Simulation summary

## ZrAl8C7 (R-3m)
r²SCAN + spin-orbit coupling results
remark: The undoped crystal's own electrons and holes change the coefficient by 10 μV/K or more up to 10²⁰ per cm³ at 300 K, up to 10²¹ at 600 K and up to 10²¹ at 900 K, and the second set's often at heavier doping and lower temperature too. Those values, of which some even have their sign reversed, hang on the overlap, and on giving electrons and holes the same relaxation time. r2SCAN can close a real gap. HSE06 gives these bands a gap of 0.30 eV
Seebeck coefficient S_c of the undoped material at 300 K: 65 μV K⁻¹
Seebeck coefficient S_c of the undoped material at 600 K: 121 μV K⁻¹
Seebeck coefficient S_c of the undoped material at 900 K: 188 μV K⁻¹